According to r2SCAN meta-GGA, β-CdP2 (space group #96) (at a temperature of 300 K) has a third-order force as a percentage of the second-order force for classical thermal displacements of 18, a 100 × τ_4ph⁻¹/τ_total⁻¹ for heat-carrying modes of 8 and a percentage of lattice thermal conductivity from wave-like tunnelling of 1. At the r2SCAN meta-GGA level, Li6Sr3Ta2O11 (space group Pmma) shows a first moment of the normalized lithium partial phonon density of states of 401 cm^-1, a first moment of the normalized strontium partial phonon density of states of 151 cm^-1, a first moment of the normalized tantalum partial phonon density of states of 180 cm^-1 and a first moment of the normalized oxygen partial phonon density of states of 413 cm^-1.